DFT results

SnO(001) grown on WO<sub>3</sub>(001)
functional: r2SCAN+rVV10 with HSE06 band edges
valence band step from WO<sub>3</sub> to SnO: 1.89 eV
conduction band step from WO<sub>3</sub> to SnO: 0.470 eV

SrO(100) grown on NbRuSb(110)
functional: r2SCAN+rVV10 with HSE06 band edges
valence band step from NbRuSb to SrO: -3.07 eV
conduction band step from NbRuSb to SrO: 0.711 eV

Fm-3m PbS(111) on Pmn21 Cu2HgSiS4(010)
functional: r2SCAN+rVV10 with HSE06 band edges
valence band step from Cu<sub>2</sub>HgSiS<sub>4</sub> to PbS: 1.55 eV
conduction band step from Cu<sub>2</sub>HgSiS<sub>4</sub> to PbS: 0.357 eV

Pnma K2SO4(001) on P63/m Si3N4(10-10)
functional: r2SCAN+rVV10 with HSE06 band edges
valence band step from Si<sub>3</sub>N<sub>4</sub> to K<sub>2</sub>SO<sub>4</sub>: -2.77 eV
conduction band step from Si<sub>3</sub>N<sub>4</sub> to K<sub>2</sub>SO<sub>4</sub>: -0.979 eV